GGA-PBE run on InSb (indium monoantimonide), slab cut parallel to the (110) plane, about 9 Å thick finished: CBM depth below vacuum = 3.9 eV
GGA-PBE run on Be4O7Te (F-43m), neutral Be vacancy (V_Be), 48-atom cell finished: average outward movement of the atoms coordinating the defect site = 0.095 Å, max. displacement of host atoms = 0.160 Å
GGA-PBE run on CoSbS (cobalt sulfoantimonide) (P2_13), neutral S self-interstitial (S_i), 24-atom cell, from the pure elements finished: E_f = 3.3 eV
GGA-PBEsol run on ordered RbCl0.5I0.5 (110) (P4/mmm), 5.8 Å film finished: CBM depth below vacuum = 1.6 eV
optB88-vdW run on AlBN2 (010) (Cm), 8.2 Å film finished: CBM depth below vacuum = 3.1 eV
revPBE run on CNTi2 (P4/mmm) finished: density of states within about 0.2 eV of the Fermi energy = 0.309 states/eV per atom, average Fermi velocity = 6.085 10⁵ m/s
r2SCAN meta-GGA run on scandium silicide (Sc5Si3) (P6_3/mcm), Ti replacing Sc (Ti_Sc) (8-fold site), 5% Ti finished: a-axis length = 7.874 Å, lattice parameter c = 5.795 Å, mean distance between the dopant and its 8 nearest neighbours = 2.778 Å, volume change per atom = -1.326 %
PET-OMAD-S (machine-learned potential) run on ordered Mg0.2Zn0.8Se (Cm) finished: average volume per atom = 23 Å³ per atom
HSE06 hybrid DFT run on quartz-type germanium oxide, N replacing O (N_O), 16.7% N finished: calculated ε(lowest unoccupied) − ε(highest occupied) = 2.967 eV, net μ_spin per cell = 1 μ_B, maximum spin magnetic moment on a single atom = 0.619 μ_B
HSE06 hybrid DFT run on ordered Sn0.2Si0.8C (R3m) (remark: doubtful: the step to a band edge, which was taken from another method's bands, may not hold here) finished: calculated maximum bandgap in the neighbourhood of the Fermi energy = 1.865 eV, calculated ε(lowest unoccupied) − ε(highest occupied) = 1.865 eV
GGA-PBE run on Al4PAs3 (Cm) finished: hole effective mass (harmonic mean over directions) = 0.257 m_e, shear modulus (VRH average) = 41.58 GPa, modulus of elasticity (Hill average) = 104.4 GPa
GGA-PBE run on ordered Ba0.5Ca0.5Al3.5Ga0.5 (P2) finished: density of states within about 0.4 eV of the Fermi energy = 0.283 states/eV per atom, energy relative to the composition-weighted average of BaCaAl8 and BaCaGa8 in their Cmmm forms = 5.902 meV per atom
GGA-PBE run on Pb3STe2 (P-3m1) finished: heat of formation = -0.4 eV atom⁻¹
GGA-PBE run on Hg2MgSeTe2 (I-4m2), (100) surface, 9.2 Å film finished: average nearest-neighbor distance = 2.730 Å, film thickness (nucleus to nucleus) = 7.438 Å, minimum interatomic distance = 2.652 Å
PBE0@PBE run on GeIn2O6Zn (R-3), Si replacing Ge (Si_Ge), 1 in 4 finished: calculated maximum bandgap in the neighbourhood of the Fermi energy = 3.531 eV, calculated ε(lowest unoccupied) − ε(highest occupied) = 3.531 eV
DFT-LDA run on Cu2STe (P4mm) finished: density of states within about 0.2 eV of the Fermi energy = 0.577 states/eV per atom, average Fermi velocity = 4.694 10⁵ m/s
GGA-PBEsol run on As4Ga3In3Sb2 (P3m1), Ge replacing Sb (Ge_Sb) (next to 4 Ga), 1 in 6 (remark: doubtful) finished: substitutional energy = 0.4 eV
DFT-LDA run on ordered Si0.5Ge0.4Sn0.1 (Imm2), neutral Si on the Sn site (Si_Sn), 50-atom cell, from the pure elements (remark: doubtful: it includes the strain energy of another functional's geometry) finished: E_f = -0.3 eV
r2SCAN+D3(BJ) run on CdMoO6Te (P-42_1m), ultrathin sheet, 1 layer finished: conduction-band effective mass = 1.06 m_e
GGA-PBE run on Pb2S2SeSn (11-20) (P3m1), 8.5 Å film finished: surface formation energy = 0.2 J m⁻²
GGA-PBE run on LiCu3 (Fmmm), neutral Cu vacancy (site 1 of 2), under -0.5% of biaxial strain in the (110) plane, 32-atom cell finished: average outward movement of the atoms coordinating the defect site = -0.020 Å, max. displacement of host atoms = 0.138 Å
HSE06@PBE run on MgCd2PAs (P3m1), (11-20) surface, 6.3 Å film finished: ionization potential (IP) = 5.3 eV
GGA-PBE run on ordered WGe0.25Si1.75 (Pm), In replacing Si (In_Si) (site 4 of 7), 14.3% In finished: density of states within about 0.4 eV of the Fermi energy = 0.254 states/eV per atom
DFT-LDA run on Ag-Cu-Sn compound AgCuSn (I4/mmm), (001) slab, 6.4 Å film (remark: doubtful: it includes the strain energy of another functional's geometry) finished: surface formation energy = 0.6 J m⁻²
GGA-PBEsol run on Heusler Co2SnV finished: maximum spin magnetic moment on a single atom = 1.055 μ_B
PET-OMAD-S (machine-learned potential) run on Hf2S (P63/mmc), (10-10) surface, 8.8 Å film finished: surface formation energy = 2.0 J m⁻²
GGA-PBE run on V5Si3 (P63/mcm) finished: a-axis length = 7.116 Å, lattice parameter c = 4.835 Å [observed: a = 7.135, c = 4.842 Å (hexagonal, Mn5Si3 type, phase marked (C) in the table)]
HSE06@PBE run on ZnSnAs2 (zinc tin diarsenide) (P3m1), neutral Zn vacancy (V_Zn), 36-atom cell finished: net μ_spin per cell = 0.000 μ_B, maximum spin magnetic moment on a single atom = 0.000 μ_B
DFT-LDA run on W-Mo compound W2Mo5 (C2/m), (100) slab, 9.4 Å film finished: density of states within about 0.2 eV of the Fermi energy = 0.920 states/eV per atom
WC run on CSi3 (11-20) (R3m), 6.6 Å film finished: WF = 4.7 eV
rev-vdW-DF2 run on orthorhombic chromium monoboride (001), 8.7 Å film finished: WF = 5.0 eV [observed: CrB (Cmcm): work function = 3 eV (thermionic emission)]
PBE+D3(BJ) run on Pt4SSe3Te4 (P3m1), neutral Se interstitial, 36-atom cell finished: max. displacement of host atoms = 0.700 Å